With WC, we obtain for a neutral vacancy on the Ga sublattice (site 3 of 3) in trigonal ordered Ga0.75Al0.25N (space group No. 156) (32 atoms/cell) (remark: doubtful: the moment doesn't fit the electron count, so bands are partly filled on this k-mesh) a net spin moment of the cell of 2.707 μB and a largest spin moment on one atom of 0.560 μB.
With DFT-LDA, we obtain for B4N3As (space group P3m1) a density of states within about 0.4 eV of the Fermi level of 0.152 states/eV per atom.
Calculations on a sheet of NaAgBi2Cl8 with DFT (PBEsol) yield a mean distance to the nearest neighbour of 2.698 Å, a height between the outermost atoms of 3.217 Å, a lattice constant a of 8.020 Å, a mean distance from Ag to its 6 nearest neighbours of 2.785 Å and a mean distance from Na to its 6 nearest neighbours of 2.829 Å.
With DFT (PBE), we obtain for the (11-20) surface of Cd2ZnTe3 (space group P3m1) (6.9 Å film) a surface energy of 0.2 J/m2.